DFT results

r2SCAN+rVV10 gives RbBaAsS4 (P2_1/m, no. 11) a nearest neighbours (As–S) of 2.15 Å, a nearest neighbours (Ba–S) of 3.13 Å and a nearest neighbours (Rb–S) of 3.39 Å.